Calculated properties

formula & case & functional & remark & desorption energy of the gaseous product [eV] \\
\hline
amorphous SiO2 with 4.1 OH per nm² & etch step (*O)3SiF + HF(g) + HF(g) → (*O)2SiF2 + *OH + HF(g) (HF breaking the Si-O back bond, with a second HF as the proton's relay), at a site where one Si atom starts bonded to F at 1.59, O at 1.60, O at 1.62, O at 1.63 Å, 1.45 nm² cell & ωB97M-V//r²SCAN+rVV10 with a CCSD(T) cluster correction & not checked against measurements; a better way to the gas may need less; one patch of a glass that a learned potential made; one site of one small amorphous model; the reference surface relaxed to a lower form; the surface is metastable, as it has a lower form & 0.37 \\